[BEEF-vdW on rev-vdW-DF2 geometries] unmodified ruthenium (0001), ordered monolayer of the thiol C8H18S (R-SH → RS* + ½ H2, R = octyl), areal density 5.29 nm⁻², 1-molecule supercell (remark: this kind of calculation missed its lab check; such changes were mostly too negative): work-function modification Δϕ due to the coating = -2.26 eV
[RPBE//rev-vdW-DF2] reaction Co(tmeda)Cl2(g) + H2(g) → Co(s) + tmeda(g) + 2 HCl(g), tmeda: tetramethylethylenediamine (remark: this method missed its lab check, putting depositions too far uphill): E_elec(products) − E_elec(reactants) = 0.49 eV, reaction Gibbs energy at 200 °C with all gaseous species at partial pressures of 1 bar = -0.29 eV, reaction Gibbs energy at 300 °C with all gaseous species at partial pressures of 1 bar = -0.43 eV, reaction Gibbs energy at 400 °C with all gaseous species at partial pressures of 1 bar = -0.58 eV